Q: What does RPBE give for a near-interface oxygen vacancy in the Al2O3/In-terminated InAs(001) stack (0.4 Å into the amorphous Al2O3 from interface 1, the upper cation-terminated (001) face of InAs against Al2O3, total charge 0, reaction: the O vacancy + H2 → 2 H on its cations) (remark: one path at one site in one model; the H2 is bound to the site; an end point may not be fully relaxed; may include a change elsewhere in the stack; the path dips below its start; the reactants have a lower arrangement; not checked against measurements)?
A: The forward reaction barrier is 0.09 eV and the reaction energy (negative = exothermic) is -0.67 eV.

Q: What does LC-ωPBE-D3(BJ)/SMD//B3LYP-D4 give for the scission by aqueous HF2⁻ of the Sn–N bond in a Sn(OH)3-NHSn(OH)3 cluster modeling the oxidized surface of tin nitride (3 further explicit waters, etchant at 1 mol/L, a path on which the metal first binds the new group) (remark: this method missed its lab check; includes the metal's uptake of water; the metal may hold too few waters; forms with a further bridge, which can be much lower, were left out)?
A: The ΔG(separated reactants → product complex) at 25 °C is -169.5 kJ/mol.

Q: What does DFT-r2SCAN give for Mg at the Ga position in wurtzite GaN (space group P6_3mc, hexagonal) (charge -1, C3v symmetry, local vibrational mode: the highest of 2, 2-fold degenerate, in a phonon gap) (remark: its lab check passed, but had no case like this)?
A: The harmonic vibrational frequency is 373 cm^-1, the harmonic mode frequency computed with fewer finite displacements for comparison across exchange-correlation functionals is 375 cm^-1 and the harmonic mode frequency ω (defect Mg as ²⁶Mg instead of ²⁴Mg) is 367 cm^-1.

Q: What does DLPNO-CCSD(T)/CBS//B3LYP-D4 plus ωB97M-V/SMD solvation give for Ge–Ge scission by F⁻ in aqueous media (germanium modeled as the GeH2(GeH3)–GeH3 cluster) (no further explicit waters, etchant at 1 mol/L, direct path with no adduct) (remark: this method missed its lab check; the change with temperature is unreliable; rough, as its top isn't a saddle; with so few waters the barrier may be far off; ωB97M-V's barriers for Ge and SiGe are far above those from measured etch rates)?
A: The log10 of the pseudo-first-order Eyring rate constant per bond in s⁻¹ at 80 °C and 1 mol/L etchant is 2.9.

Q: What does r²SCAN + transition-state theory give for a-In-Ga-Zn-O (In:Ga:Zn = 2:1:2) containing an F_i defect (mean over sites) (remark: a learned potential made the glass; not checked against measurements; a lower hop is often missed; one hop doesn't show how mobile it is)?
A: The log10 Γ for the lowest-barrier hop of F to another site, Γ in s⁻¹, q = -1, 100 °C is 2.6, the log10 Γ for the lowest-barrier hop of F to another site, Γ in s⁻¹, q = -1, 250 °C is 5.6 and the log10 Γ for the lowest-barrier hop of F to another site, Γ in s⁻¹, q = -1, 400 °C is 7.2.

Task: estimate the DD-PBE0 on HSE06 geometries result for Mg at the B position adjacent to O at the N position in h-BN (at the measured lattice, charge +1, spin 1/2, about Cs symmetry, nucleus: O with 2 B at 1.41 Å and 1 Mg at 1.95 Å, part of the defect, 2.78 Å from the atom with the most spin).
Answer: isotropic hyperfine parameter a for ¹⁷O 5.53 MHz, ¹⁷O anisotropic hfi parameter (A∥ − a)/2 0.28 MHz, ¹⁷O nuclear quadrupole coupling e²Qq/h -5.48 MHz and net unpaired spin inside the atomic Voronoi polyhedron 0.000 electrons

Task: estimate the DFT-r2SCAN result for an In atom (with a share of the trapped electrons; neighbours O at 2.16, 2.28, 2.37 and 2.57 Å; nearest metal Zn at 2.99 Å; 2.62 Å from the defect) at interstitial H (charge -1; as a hydroxyl; nearest metals In at 2.4 Å, In at 2.6 Å, Zn at 2.6 Å, Zn at 2.8 Å and Ga at 2.9 Å) in amorphous InGaZnO4 quenched at 270 K/ps (remark: such values missed their lab check, which had only other elements; a learned potential made the glass; it may ionize in a larger cell; metals trap two of the electrons, and in HSE06 such forms are almost never as stable as charge +1; includes a lasting rearrangement of the glass).
Answer: ¹¹⁵In quadrupole coupling C_Q (eQV_zz/h) -246 MHz and quadrupolar asymmetry 0.72

Q: What does LAK on r²SCAN geometries give for an In atom (bonded to 5 O and 1 H; to 6 O without the defect; 1.87 Å from the defect) at interstitial H (charge -1; as H on metal; nearest metals Ga at 1.8 Å, In at 1.9 Å, Ga at 2.2 Å, Ga at 3.2 Å and Ga at 3.3 Å) in amorphous indium gallium zinc oxide with an atomic ratio of In:Ga:Zn = 1:4:1 (remark: such values missed their lab check, which had only other elements; a learned potential made the glass; usually not the lowest form at this charge; includes a lasting rearrangement of the glass)?
A: The ¹¹⁵In quadrupole coupling C_Q (eQV_zz/h) is -158 MHz.

Q: What does DFT-r2SCAN give for a Zn atom (bonded to 4 O; 3.64 Å from the defect) at interstitial H (charge -1; as a hydroxyl; nearest metals Zn at 2.2 Å, Zn at 2.2 Å, Zn at 2.6 Å, In at 2.7 Å and In at 2.9 Å) in amorphous ternary oxide containing indium and zinc in a mole ratio of 1 to 2 (remark: such values missed their lab check; a learned potential made the glass; it may ionize in a larger cell; metals trap two of the electrons, and in HSE06 such forms are almost never as stable as charge +1)?
A: The nuclear quadrupole coupling constant C_Q of ⁶⁷Zn is 15.8 MHz and the quadrupolar asymmetry is 0.69.

Task: estimate the HSE06 ΔSCF on r²SCAN+rVV10 geometries result for a Br atom (in Br5Ta; bonded to Ta; accepting 2 H bonds from O; one of 5 alike) of reacted TaBr5 (turned into Br5HOTa (with OH from the slab, with no bond to the surface)) on hydroxylated α-Al2O3(0001) surface with 15.3 bridging OH groups per nm² (coverage 0.73 per nm²) (remark: its lab check passed, but had no case like this; other products may be lower).
Answer: Br 3d5/2 BE (vs. E_vac of the adsorbate-free surface, one-point calibration to experiment) 73.03 eV

Q: What does PBEsol ΔSCF on r²SCAN+rVV10 geometries give for an F atom (bonded to Mo, and to Hf of the surface; accepting an H bond from O; F-Mo 2.12 Å, F-surface Hf 2.16 Å; one of 2 alike) of intact adsorbed MoF6 on hydroxylated (-111) surface of monoclinic HfO2 (2.3 terminal OH/nm², 2.3 bridging OH/nm², 2.3 H2O/nm²) (coverage 0.76 per nm²) (remark: not checked against measurements; a bond of the surface opens)?
A: The ΔBE(F 1s) vs. F bonded to Mo in MoF6(g) is -3.55 eV.

Task: estimate the HSE06 ΔSCF on r²SCAN+rVV10 geometries result for a surface N atom (bonded to 2 H and Al, and to Al of the adsorbate; 0.1 Å above the adsorbate-free surface's top heavy atom; one of 2 alike) beside intact adsorbed AlCl3 on NH2/H-terminated AlN(10-10) (one NH2 on each top-layer Al, one H on each top-layer N) (coverage 1.08 per nm²) (remark: its lab check passed, but had no case like this).
Answer: N 1s BE (vs. E_vac of the adsorbate-free surface, one-point calibration to experiment) 403.27 eV and N 1s relative binding energy (substrate line set to zero) 2.33 eV

Q: What does r²SCAN+rVV10 give for polar orthorhombic (Pca21) HfO2 with Mg on 3.12% of the cation sites and compensating vacancies on 1.56% of the O sites ((001) film at +2% biaxial strain, one quasi-random Hf31MgO63 cell, uniform polarization reversal through the tetragonal structure) (remark: not checked against measurements; the tetragonal structure is no minimum here, so the path may pass by others)?
A: The energy difference between the reversed and initial states at fixed dopant positions is 8.5 meV per formula unit and the spontaneous polarisation along c, taken as half the switched charge is 43.0 μC/cm².

Q: What does DFT-r2SCAN give for an O atom (bonded to 2 In and 2 Zn; 2.91 Å from the defect) at an O vacancy holding one H (charge -1; as H on metal; the missing O was bonded to 1 In and 2 Zn; nearest metals Zn at 1.8 Å, Zn at 2.0 Å, In at 2.1 Å, In at 3.3 Å and Ga at 3.4 Å) in amorphous indium gallium zinc oxide with an atomic ratio of In:Ga:Zn = 3:1:2 (remark: such values missed their lab check; a learned potential made the glass; it may ionize in a larger cell; metals trap two of the electrons, and in HSE06 such forms are almost never as stable as charge +1)?
A: The oxygen-17 quadrupolar coupling C_Q is 2.69 MHz and the quadrupolar asymmetry is 0.51.

Q: What does r²SCAN on r²SCAN+rVV10 geometries give for a C atom (in C5MoO5; bonded to O and Mo, and to N of the surface; C-O 1.27 Å, C-Mo 2.06 Å, C-surface N 1.44 Å) of reacted Mo(CO)6 (split into C5MoO5 (on N and Si) and CO (on N and Si)) on bare β-Si3N4(0001) (coverage 0.67 per nm²) (remark: the surface is metastable, as it has a lower form; other products may be lower)?
A: The ground-state QTAIM charge of C is 0.98 e.

Task: estimate the DFT-HSE06 result for N at the O position adjacent to a vacancy on the O sublattice in hafnon (HfSiO4) (in its lowest form at each charge) (remark: the supercell may bias an open shell's anisotropy; not checked against measurements).
Answer: change in formation energy per unit tensile biaxial strain in the (001) plane for charge state +2 with the Fermi level at the valence band maximum -110 meV/%, strain derivative of the defect formation energy for uniaxial stress along [100] (tensile strain positive), charge state +2, E_F at the VBM, minimum over defect orientations -171 meV/% and maximum strain derivative of the defect formation energy over orientations, uniaxial tension along [100], charge state +2, Fermi level at the VBM 66 meV/%

Q: What does r²SCAN+rVV10 give for a Pca2_1 Hf0.5Zr0.5O2 (100) slab in vacuum (6 cation layers) (polar axis c, Hf and Zr in alternate planes, with 1 × (3 O replaced by 2 N) on each face per 26 Å² cell) (remark: not checked against measurements; the bare film is only metastable)?
A: The E_sub per 2 N replacing 3 O (bare film reference, NH3 source, H2O by-product, negative if favorable) is 5.454 eV and the change in ionization potential relative to the bare film (from the bulk VBM, averaged over both surfaces) is 0.22 eV.

Q: What does binary-encounter-Bethe (BEB) theory on G0W0 levels//ωB97X-D3(BJ) give for gaseous RuMe(CO) (name: carbonyl(methyl)ruthenium) (remark: not checked against measurements)?
A: The total ionization cross section at an incident electron energy of 50 eV is 13.5 Å², the total ionization cross section at an incident electron energy of 70 eV is 14.2 Å², the total ionization cross section at an incident electron energy of 100 eV is 13.8 Å², the total ionization cross section at an incident electron energy of 200 eV is 11.1 Å², the total ionization cross section at an incident electron energy of 500 eV is 6.65 Å² and the total ionization cross section at an incident electron energy of 1000 eV is 4.06 Å².

Task: estimate the PW6B95-D3(BJ) on a saddle from the learned potential OrbMol-v2 result for the gas-phase proton-transfer reaction RuHF4 + H2 → RuH2F3 + HF (remark: not checked against measurements; DFT didn't confirm this saddle).
Answer: transition-state electronic energy relative to the separated reactants (quartet path, step 2 of 2) 126.3 kJ/mol

Q: What does RPBE//r²SCAN+rVV10 give for the ligand transfer F* + Al(C2H5)3 → C2H5* + AlF(C2H5)2, which hands C2H5 to a top Zn atom (originally bonded to 4 F and 1 O) on (10-10) surface of fluorinated wurtzite-type ZnO, 11.9 F atoms/nm² (1.34 nm² cell) (remark: not checked against measurements; the surface is metastable, as it has a lower form)?
A: The relative energy of the most stable bound configuration found, referenced to the separated reactants is -0.57 eV and the reaction energy from the most stable bound state found to the separated products is 0.12 eV.

Task: estimate the DFT-HSE06 result for C-site B complexed with H in the vicinity of the interface between SiO2 and basal-plane 4H-SiC (3.8 Å into the 4H-SiC from interface 1, the Si face, (0001), of 4H-SiC against SiO2) (remark: one site in one model; the passivant doesn't stay bonded at the defect; this method missed its lab check).
Answer: trap energy E_T − E_V for the 0/-2 transition, with E_V of 4H-SiC 2.85 eV

Task: estimate the rev-vdW-DF2 with HSE06 band edges result for Pd at the Sb position in rhombohedral Sb2Te3 (space group R-3m, rhombohedral) (with the pure elements as reservoirs) (remark: an unsure finite-size correction; not checked against measurements).
Answer: defect formation energy with E_F halfway between the VBM and CBM 0.15 eV and most stable charge state with the Fermi level at midgap -1 e

Task: estimate the HSE06 on r²SCAN geometries result for MgZnO2 (Pmc21) with Ce on 12.5% of the Mg sites (2.6×10²¹ cm⁻³) (ordered alloy, periodic array of neutral dopants, at the undoped r2SCAN lattice, no spin-orbit coupling) (remark: not checked against measurements).
Answer: E_V(doped) − E_V(undoped) with the host cores aligned -0.128 eV, Bloch character retained by the valence band edge 87 %, VBM weight on Ce 0.4 %, conduction-band shift ΔE_c relative to the undoped crystal, aligned at the host cores -0.278 eV, spectral weight P_Km(k) of the conduction band edge state 91 % and fraction of the conduction band edge state on cerium 4.4 %

Task: estimate the DFT-HSE06 result for Ge at the Si position adjacent to S at the O position in α-quartz SiO2 (in its lowest form at each charge) (remark: not checked against measurements).
Answer: change in defect formation energy at -1.5% volumetric strain under hydrostatic deformation, charge state 0 73 meV, change in defect formation energy at +1.5% volumetric strain under hydrostatic deformation, charge state 0 -67 meV, change in defect formation energy at -2% biaxial strain in the (001) plane for charge state 0 193 meV, change in defect formation energy at +2% biaxial strain in the (001) plane for charge state 0 -170 meV, E_form(ε = -1%) − E_form(ε = 0), uniaxial σ ∥ [100], q = 0, lowest-energy orientation 31 meV and E_form(ε = +1%) − E_form(ε = 0), uniaxial σ ∥ [100], q = 0, lowest-energy orientation -68 meV